DFT results

crystal; space group; system; method; remark; result; experiment
VReBr2Cl4; C2; -; r²SCAN+U+rVV10; -; "largest site-resolved magnetic moment 2.39 μ_B; saturation magnetisation μ_0M_s 0.00 T; lowest energy among non-FM spin configurations, referenced to FM -52 meV per magnetic atom"; -
silver(II) sulfate (AgSO4); Ibam; -; r2SCAN; -; volume 13.7 Å3/atom; -
sodium osmium carbide Na2OsC2; P-3m1; -; PBE; -; computed E_gap 0.00 eV; -
copper magnesium oxide Cu2MgO4; R-3m; -; r²SCAN+rVV10; -; "largest site-resolved magnetic moment 0.93 μ_B; saturation magnetisation μ_0M_s 0.00 T; lowest energy among non-FM spin configurations, referenced to FM -16 meV per magnetic atom"; -
magnesium cobalt nickel boride MgCoNi2B2; P6222; -; r2SCAN; -; ΔE_f -0.32 eV/atom; -
cesium hexafluorotantalate (CsTaF6); R-3m; -; PBE; -; "volumetric mass density 4.26 g/cm³; signed distance to the hull of all other phases (positive above) -120 meV per atom; cohesive energy (E_coh) 5.28 eV/atom"; -
SbOCl9; R3; -; r²SCAN+D4; -; computed E_gap 1.45 eV; -
MnPuF6; Cmcm; -; r²SCAN+U; the magnetic order is undecided; "largest site-resolved magnetic moment 4.18 μ_B; saturation magnetisation μ_0M_s 0.63 T; lowest energy among non-FM spin configurations, referenced to FM 1 meV per magnetic atom"; -
cesium lutetium oxide CsLuO2; I-42d; -; HSE06; -; computed smallest direct band-gap energy E_g,dir 4.62 eV; -
lithium mercury sulfide Li2Hg2S3; Fmm2; -; r2SCAN; -; bulk modulus B_0 10 GPa; -
Cs2NaLuH6; Fm-3m; -; PBE; -; "volumetric mass density 3.99 g/cm³; cohesive energy (E_coh) 2.31 eV/atom"; -
plumboselite (Pb3O2(SeO3)); Cmc21; -; HSE06; -; computed smallest direct band-gap energy E_g,dir 3.68 eV; -
ZnBe4O5; P21; gap: HSE06, wavelength: 589, thickness: 500; r2SCAN; -; computed Kane energy at the minimum direct band gap 2.67 eV; -
LuAsOBr; P-3m1; -; r²SCAN with spin-orbit coupling; -; bandgap computed using r2SCAN with SOC 1.69 eV; -
rubidium thallium lead sulfide RbTl3PbS3; P21/m; -; HSE06; -; computed smallest direct band-gap energy E_g,dir 1.55 eV; -
ordered In0.75Al0.25As0.5P0.5; Pmc21; gap: HSE06, wavelength: 589, thickness: 500; r²SCAN+rVV10 with independent particles and HSE06's gap, at long wavelengths; -; "zero-frequency IPA refractive index n(0) 3.03; static birefringence Δn (IPA) 0.015"; -
B-type promethium oxide; -; -; PBEsol; -; volumetric mass density 7.46 g/cm³; density 7.354 g/cm³ (monoclinic)
lithium barium bromide LiBaBr3; Pnma; -; r2SCAN; -; volume 29.0 Å3/atom; -
Rb4Ra2SnAs4; Cc; -; r²SCAN+rVV10; -; "−ΔE_rxn for O2 uptake 6.95 eV per molecule; first-step gravimetric O2 capacity 5.3 %"; -
chlorogermane (GeH3Cl); Cmc21; -; r²SCAN+rVV10; -; net magnetization 0.00 Bohr magnetons per atom; -
thallium palladium fluoride Tl5Pd2F13; I4/mmm; -; r2SCAN; -; ΔE_f -1.82 eV/atom; -
Sr2FeOsO6; I4/m; -; r2SCAN; -; "energy gain ΔE of the lowest spin order identified, collinear or noncollinear, vs. the candidate's own order 0.0 meV per magnetic atom; stabilisation energy of non-collinear magnetic order at fixed crystal structure 0.0 meV per magnetic atom; noncollinear stabilization energy relative to the most stable collinear configuration 0.0 meV per magnetic atom; noncoplanar stabilization energy relative to the most stable coplanar or collinear spin configuration 0.0 meV per magnetic atom; E_FM − E_min (minimum over collinear and non-collinear orders) 161 meV per magnetic atom; magnetization allowing for noncollinear spins 0.00 T"; -
GeH2Br2; C2/c; -; r²SCAN+D4; -; volume 25.1 Å3/atom; -
rhodium cadmium germanide Rh2CdGe; I4/mmm; -; r2SCAN; -; ΔE_f -0.26 eV/atom; -
cadmium manganese iodide CdMnI4; Cm; -; r²SCAN+rVV10; -; computed E_gap 2.12 eV; -
gallium hafnium tantalum oxide GaHfTaO6; P312; -; HSE06; -; computed E_gap 4.74 eV; -
Na2HgSnSe4; Pmn21; -; HSE06; -; computed E_gap 1.65 eV; -
Mg2MnWO6; R3; -; r²SCAN+U; -; "largest site-resolved magnetic moment 4.17 μ_B; saturation magnetisation μ_0M_s 0.00 T; lowest energy among non-FM spin configurations, referenced to FM -3 meV per magnetic atom"; -
Cu2O(SeO4); C2/m; -; r2SCAN; -; "volumetric mass density 4.65 g/cm³; signed distance to the hull of all other phases (positive above) 58 meV per atom; cohesive energy (E_coh) 3.72 eV/atom"; -
technetium zinc germanide TcZnGe; P4/nmm; -; the learned potential PET-MAD, at its own relaxed structure and not DFT's; -; "V_0 (MLIP-relaxed structure) 15.62 Å3/atom; MLIP formation energy (MLIP-relaxed structures) 0.017 eV/atom; energy relative to competing phases from a machine-learning potential at its own optimized geometries 203 meV per atom"; -
BaSrGaTaO6; F-43m; start: r²SCAN; G0W0@r²SCAN; -; "G0W0-corrected r2SCAN minimum direct band gap 6.07 eV; ΔE_g (direct minus fundamental, G0W0 from r²SCAN) 0.00 eV"; -
NbSeI3; P2/c; -; HSE06; -; computed smallest direct band-gap energy E_g,dir 1.61 eV; -